crystal & space group & system & method & remark & result & experiment \\
\hline
Cs$_{2}$Ag$_{2}$TiSe$_{4}$ & P4$_{2}$/mcm & - & PBEsol & - & crystallographic density D$_{x}$ 5.323 g cm⁻³; mean nearest-neighbour (NN) spacing 2.735 Å; a 6.125 Å; c 14.06 Å; average nearest-neighbor distance at the 3-coordinate Se site 2.553 Å & - \\
PtPdMn$_{2}$ & C2/m & - & PBEsol & not the ground state & crystallographic density D$_{x}$ 11.82 g cm⁻³; mean nearest-neighbour (NN) spacing 2.655 Å; a 8.577 Å; unit-cell edge length b 2.811 Å; c 4.878 Å; lattice angle β of the conventional cell 100.8 degrees & - \\
LuRu$_{3}$C & Pm$\bar{3}$m & biaxial ε$_{∥}$ = +2.4%, (110) plane & r²SCAN & - & crystallographic density D$_{x}$ 11.39 g cm⁻³; mean nearest-neighbour (NN) spacing 2.229 Å; minimum distance from Lu to its nearest neighbors 2.858 Å; maximum first-shell bond length around lutetium 2.973 Å; perpendicular strain ε$_{⊥}$ along the (110) normal -1.570 % & - \\
LaHfNO$_{2}$ & Pmma & - & r²SCAN & - & crystallographic density D$_{x}$ 8.623 g cm⁻³; mean nearest-neighbour (NN) spacing 2.149 Å; a 5.924 Å; unit-cell edge length b 3.973 Å; c 5.947 Å; average nearest-neighbor distance at the 6-coordinate Hf site 2.077 Å & - \\
fcc tantalum metal & - & - & PBE & - & crystallographic density D$_{x}$ 15.94 g cm⁻³; mean nearest-neighbour (NN) spacing 2.987 Å; a 4.224 Å; shortest interatomic distance involving Ta 2.987 Å & Ta (cubic, Im-3m): density 16.6 g/cm³ \\
ordered Sn$_{0.25}$Si$_{0.75}$O$_{2}$ & P$\bar{4}$m2 & - & r²SCAN & - & crystallographic density D$_{x}$ 2.365 g cm⁻³; mean nearest-neighbour (NN) spacing 1.629 Å; a 5.414 Å; c 7.928 Å; average nearest-neighbor distance at the 4-coordinate Sn site 1.892 Å & - \\
SbB$_{3}$N$_{4}$ & Imm2 & - & PBE+D3(BJ) & - & crystallographic density D$_{x}$ 3.342 g cm⁻³; mean nearest-neighbour (NN) spacing 1.480 Å; a 2.637 Å; unit-cell edge length b 12.88 Å; c 6.150 Å; average nearest-neighbor distance at the 3-coordinate Sb site 2.234 Å & - \\
Mn$_{2}$AuZn & P4/mmm & - & PBEsol & - & crystallographic density D$_{x}$ 10.71 g cm⁻³; mean nearest-neighbour (NN) spacing 2.653 Å; a 3.188 Å; c 5.675 Å; average nearest-neighbor distance at the 10-coordinate Zn site 2.681 Å & - \\
Mo6CoAg & Pm-3 & +1.6% biaxial strain in the (001) plane & PBEsol & - & crystallographic density D$_{x}$ 10.17 g cm⁻³; mean nearest-neighbour (NN) spacing 2.475 Å; minimum distance from Co to its nearest neighbors 2.716 Å; maximum first-shell bond length around cobalt 2.766 Å; perpendicular strain ε$_{⊥}$ along the (001) normal -0.936 % & - \\
Mg$_{2}$LaCu$_{9}$ & P6$_{3}$/mmc & - & LDA & - & crystallographic density D$_{x}$ 7.510 g cm⁻³; mean nearest-neighbour (NN) spacing 2.522 Å; a 4.955 Å; c 15.80 Å; average nearest-neighbor distance at the 20-coordinate La site 3.123 Å & a = 5.073 Å (TbCu9Mg2 type) \\
MoSn$_{3}$S$_{8}$ & R$\bar{3}$m & - & PBE & not the ground state & crystallographic density D$_{x}$ 4.053 g cm⁻³; mean nearest-neighbour (NN) spacing 2.520 Å; a 7.511 Å; c 17.83 Å; average nearest-neighbor distance at the 6-coordinate Mo site 2.454 Å & - \\
ordered SnS$_{1.5}$Se$_{0.5}$ & P3m1 & - & r2SCAN+D3(BJ) & - & crystallographic density D$_{x}$ 4.869 g cm⁻³; mean nearest-neighbour (NN) spacing 2.639 Å; a 3.617 Å; c 12.42 Å; average nearest-neighbor distance at the 6-coordinate Sn site 2.648 Å & - \\